Calculated properties

Task: estimate the r2SCAN meta-GGA result for the Va<sub>Ti</sub><sup>0</sup> defect in ZrTiN<sub>2</sub> (space group P4/mmm) (supercell size: 32 atoms, reference: pure elements) (remark: doubtful: it includes the strain energy of another functional's geometry).
Answer: formation energy 2.44 eV

Q: What does DFT-LDA give for the Si<sub>Ge</sub><sup>0</sup> defect (site 2 of 4) in SiGe<sub>7</sub> (space group Cmm2) (-1% biaxial (110) strain, 32-atom supercell, Si-rich conditions) (remark: doubtful: it includes the strain energy of another functional's geometry)?
A: The formation energy is 0.06 eV.

Q: What does DFT (PBE) give for the Va<sub>In</sub><sup>0</sup> defect in Sc<sub>3</sub>InN<sub>4</sub> (space group I4/mmm) (supercell size: 32 atoms, reference: pure elements)?
A: The formation energy is 4.12 eV.

Task: estimate the r2SCAN meta-GGA result for a neutral Ga vacancy (6-fold site) in Mg2Ga3AlO8 (space group Imm2) (28-atom cell, from the pure elements) (remark: doubtful: it includes the strain energy of another functional's geometry).
Answer: formation energy 9.90 eV

Task: estimate the r2SCAN meta-GGA result for the Al<sub>i</sub><sup>0</sup> defect in In<sub>5</sub>AlN<sub>6</sub> (space group P3m1) (supercell size: 36 atoms, reference: pure elements) (remark: doubtful: it includes the strain energy of another functional's geometry).
Answer: formation energy 2.93 eV

Task: estimate the r2SCAN meta-GGA result for the Si<sub>i</sub><sup>0</sup> defect in Si<sub>4</sub>C<sub>3</sub>Ge (space group P-43m) (supercell size: 64 atoms, reference: pure elements).
Answer: formation energy 2.81 eV

Task: estimate the MACE-MPA-0 (machine-learned potential) result for the Ga<sub>In</sub><sup>0</sup> defect in InGa<sub>2</sub>As<sub>3</sub> (space group Cm) (24-atom supercell under +0.8% (10-10) biaxial strain ({211} of the parent cubic lattice), pure-element chemical potentials).
Answer: formation energy -0.33 eV

Q: What does PET-OMat-S (machine-learned potential) give for a neutral Zn-on-Mg antisite in Mg2ZnO3 (space group P-3m1) (24-atom cell, from the pure elements)?
A: The formation energy is 2.81 eV.